{"formula": "monoclinic TaNbAsP", "sg": "Pc, #7", "case": "(010) surface plane, 9.6 Å slab", "xc": "RPBE", "ionization energy [eV]": 3.9}
{"formula": "tetragonal YCuCoP2", "sg": "I-4m2, #119", "case": "(100) surface plane, 5.8 Å slab", "xc": "PBEsol", "remark": "doubtful: it includes the strain energy of another functional's geometry", "surface energy [J/m²]": 1.7}
{"formula": "Bi2Sb2Se3Te3", "case": "point defect I_Te (site 2 of 3) in a sheet, 1 of 6 replaced", "xc": "HSEsol", "remark": "doubtful", "net spin moment of the cell [μB]": 0.000, "largest spin moment on one atom [μB]": 0.000}
{"formula": "monoclinic Al2In6Sb7As", "sg": "Cm, #8", "xc": "PBEsol", "formation energy [eV per atom]": -0.1}
{"formula": "monoclinic W4MoC5", "sg": "Cm, #8", "xc": "LAK", "density of states within about 0.4 eV of the Fermi level [states/eV per atom]": 0.149}
{"formula": "orthorhombic PdSeS", "sg": "Pca2_1, #29", "case": "(100) surface plane, 11.4 Å slab", "xc": "PET-MAD-S 1.6 (machine-learned potential)", "surface energy [J/m²]": 0.8}
{"formula": "Cu2STe", "sg": "P4mm", "case": "sheet, 3 layers", "xc": "LDA", "remark": "doubtful", "work function [eV]": 5.0}
{"formula": "Al2In4P2As3Sb", "sg": "P1", "xc": "r²SCAN+D4", "formation energy [eV per atom]": -0.4}
{"formula": "orthorhombic SbSeBr", "sg": "Pnma, #62", "case": "point defect V_Sb[0], relative to the pure elements, supercell of 24 atoms", "xc": "PBE+D3", "remark": "doubtful: it includes the strain energy of another functional's geometry", "formation energy [eV]": 2.4}
{"formula": "monoclinic ZrSe2", "sg": "P2_1/c, #14", "case": "point defect As_Se (4-fold site), 1 of 16 replaced", "xc": "PBEsol", "substitution energy [eV]": 1.7}
{"formula": "tetragonal MnAl", "sg": "P4/mmm, #123", "case": "(110) surface plane, 3.9 Å slab", "xc": "LDA", "work function [eV]": 4.6}
{"formula": "CuPt-ordered InGaSb2", "case": "(11-20) surface plane, 8.9 Å slab", "xc": "LDA", "electron affinity [eV]": 4.2}
{"formula": "monoclinic SnSi5N8", "sg": "Pm, #6", "case": "point defect V_Si[0] (site 4 of 5), 28-site supercell", "xc": "r2SCAN", "remark": "doubtful: the cell, or its vacuum, may be too small for this result", "net spin moment of the cell [μB]": 2, "largest spin moment on one atom [μB]": 0.497}
{"formula": "monoclinic Ni3Sn3Bi", "sg": "Cm, #8", "xc": "r²SCAN+rVV10", "density of states within about 0.2 eV of the Fermi level [states/eV per atom]": 0.425}
{"formula": "rhombohedral GaAlPSb", "sg": "R3m, #160", "case": "(11-20) surface plane, 6.2 Å slab", "xc": "PBE", "electron affinity [eV]": 4.8}
{"formula": "tetragonal SnSb", "sg": "I-4m2, #119", "case": "(100) surface plane, 8.9 Å slab", "xc": "r2SCAN", "remark": "doubtful", "density of states within about 0.2 eV of the Fermi level [states/eV per atom]": 0.377}
{"formula": "trigonal NbSi7C8", "sg": "P3m1, #156", "case": "point defect Ga_Si (site 6 of 7), 4.76% Ga substitution", "xc": "LDA", "density of states within about 0.4 eV of the Fermi level [states/eV per atom]": 0.127}
{"formula": "cubic Be2MnCo", "sg": "Fm-3m, #225", "case": "(110) surface plane, 7.4 Å slab", "xc": "PBEsol", "density of states within about 0.2 eV of the Fermi level [states/eV per atom]": 0.618, "spin polarisation near the Fermi level [%]": -22.25, "largest spin moment on one atom [μB]": 2.774}
{"formula": "monoclinic TaNbN2", "sg": "Pc, #7", "xc": "PET-OMAD-S (machine-learned potential)", "formation energy [eV per atom]": -1.3}
{"formula": "HfZr3O8", "sg": "Amm2", "case": "neutral Hf-on-Zr antisite (site 1 of 2), 24-atom cell", "xc": "PBE", "calculated widest gap near the Fermi level [eV]": 4.122, "calculated gap between filled and empty levels [eV]": 4.122}
{"formula": "In2Ga3PAs4", "sg": "R3m", "case": "(11-20) surface, 6.1 Å film", "xc": "PET-OMAD-S (machine-learned potential)", "surface energy [J/m²]": 0.6}
{"formula": "hexagonal NiAl7", "sg": "P-6m2, #187", "case": "(11-20) surface plane, 5.7 Å slab", "xc": "PBEsol", "remark": "doubtful", "density of states within about 0.2 eV of the Fermi level [states/eV per atom]": 0.454}
{"formula": "trigonal TiSiC2", "sg": "P3m1, #156", "case": "point defect P_C (next to 1 Si and 3 Ti), at a (0001) biaxial strain of -1.5% (ordered structure's axes), site fraction 1/16", "xc": "LDA", "remark": "doubtful: it includes the strain energy of another functional's geometry", "substitution energy [eV]": 1.0}
{"formula": "monoclinic Cd2Zn3S4Se", "sg": "Cm, #8", "case": "point defect P_S (site 4 of 4), 1 of 12 replaced", "xc": "PET-OMat-S+D3(BJ) (machine-learned potential)", "substitution energy [eV]": 2.1}